First-principles data

zinc-blende GeSi, Pb substituting for Ge (Pb_Ge), ordered structure, neutral charge state
functional: PBEsol (partly with r²SCAN force constants) + T-matrix and Boltzmann transport
remark: the same calculation in r2SCAN missed its lab check; the real, disordered material conducts heat much less well
concentration of defects at which the phonon thermal conductivity at room temperature falls by 10%: 8.3e+17 cm⁻³
concentration of defects at which the phonon thermal conductivity at room temperature falls by 50%: 4.1e+19 cm⁻³

bare cubic TaN(100), distorted, O atom (in OH; bonded to H, and to Ta of the surface) of reacted acetylacetone (enol) (split into C5H7O (on Ta) and OH (on Ta)), coverage 0.65 per nm²
functional: RPBE ΔSCF on r²SCAN+rVV10 geometries
remark: not checked against measurements; the thin slab distorts; the surface is metastable, as it has a lower form; the slab is probably too thin, so it may be 0.4 eV off; other products may be lower
core-level O 1s binding-energy shift (relative to O bonded to H and C in gaseous Hacac, after adding the adsorbate-free surface's work function): -4.24 eV

the gas-phase reaction Ir(hfac)3 → Ir(hfac)2 + hfac, hfac: hexafluoroacetylacetonato
functional: a collision-limit estimate on ωB97M-V//PBE0-D3(BJ)
remark: not checked against measurements
log₁₀ of the upper-bound high-pressure-limit rate coefficient in s⁻¹ at 200 °C: -14.6
log₁₀ of the upper-bound high-pressure-limit rate coefficient in s⁻¹ at 300 °C: -8.1
log₁₀ of the upper-bound high-pressure-limit rate coefficient in s⁻¹ at 400 °C: -3.6

alpha-quartz SiO2 (P3_221), pair made of B substituting for Si and an O vacancy (B_Si–V_O), charge 0, spin 1/2, about C1 symmetry, nucleus: B with 3 O at 1.36 to 1.37 Å, part of the defect, 3.6 Å from the atom with the most spin
functional: r²SCAN on HSE06 geometries
¹¹B quadrupolar coupling constant CQ: 3.31 MHz
net spin within the atom's Voronoi cell: 0.022 electrons

tetragonal SrTiO3, Ti vacancy (V_Ti), charge -4, atom: Ti with 6 O at 1.78 to 2.05 Å, 3.9 Å from the defect
functional: PBEsol ΔSCF on r²SCAN geometries
remark: such values missed their lab check, which had only other elements
Ti 2p XPS chemical shift relative to the defect-free host: -0.40 eV

polar orthorhombic (Pca21) ZrO2 with Ca on 3.12% of the cation sites and compensating vacancies on 1.56% of the O sites, clamped to the polar phase's (001) plane at -2% biaxial strain, in its own lowest orientation, one quasi-random Zr31CaO63 cell
functional: DFT (PBEsol)
remark: not checked against measurements
calculated band gap Eg (counting any defect levels): 3.53 eV

a free-standing (111) film of 5 cation layers cut from polar orthorhombic (Pca21) Hf0.5Zr0.5O2, polar axis c, Hf and Zr in alternate planes, with 5 H2O taken up on each face per 45 Å² cell
functional: one-shot HSE06 on r²SCAN+rVV10 orbitals and geometries
remark: not checked against measurements; includes the effect of the field from its faces' net charge
surface excess energy per unit area relative to the parent crystal and gaseous H2O at 0 K, averaged over both sides: -0.270 J/m2
energy measured from the monoclinic (P21/c) bulk and a reservoir of free H2O at 0 K: -10.3 meV per cation

a-In–Ga–Zn–O with cation ratio In:Ga:Zn = 2:1:3, O atom (bonded to 3 In and 1 Ga; 3.55 Å from the defect) at an O vacancy holding two H (charge +2; as one H on metal and a hydroxyl; the missing O was bonded to 1 In and 2 Zn; nearest metals Zn at 1.9 Å, In at 2.2 Å, Zn at 2.4 Å, In at 3.1 Å and Zn at 3.6 Å)
functional: LAK on r²SCAN geometries
remark: such values missed their lab check; a learned potential made the glass
¹⁷O C_Q: -3.17 MHz